Ta3TeI7 (P63mc), sheet, 2 layers by r²SCAN+D3(BJ)+SOC → cleavage energy 0.3 J m-2
cubic hafnium(IV) nitride by PBE0 → theoretical largest energy gap near the Fermi level 2.616 eV, theoretical energy gap between occupied and unoccupied states 2.616 eV; vs experimental value: band gap 1.8 eV (cubic Th3P4 type, nearly direct; spectroscopy combined with theory, soft X-ray spectroscopy)
TaCo2Al5 (I4/mmm), neutral tantalum monovacancy (V_Ta), 40-atom supercell, referenced to the pure elements by r²SCAN+rVV10 → formation energy 1.7 eV
AcOH(110) surface (F-43m), 10.3 Å thick layer by r2SCAN → theoretical E_g^dir 3.714 eV